Calculated properties

r2SCAN gives B6 Ir1 W2 [C2/m] (ISPIN = 1) a K_0 of 310 GPa. r2SCAN predicts that Lu3Ga4Al5 [P4/mmm] has a mean atomic volume of 18 A^3/atom. r2SCAN+rVV10 predicts that Cd1 Na2 Se2 [Ibam] has a net magnetic moment μ of 0.0 μB/atom. HSE06 gives AlOBr [Pmmn] a theoretical direct band gap of 5.85 eV. PBE predicts that Ge3 Pd4 Ti2 [Amm2] has a shear modulus of elasticity of 40 GPa and an elastic modulus of 111 GPa. r2SCANh predicts that chalcopyrite CuGaS2 has a formation energy of -0.8 eV per atom. r2SCAN gives Ag3 Ir1 Rh8 Zn12 [Cmmm] a net magnetic moment μ of 0.0 μB/atom. r2SCAN+rVV10 gives LiTl2Cl3 [Cmcm] a formation energy of -1.5 eV per atom.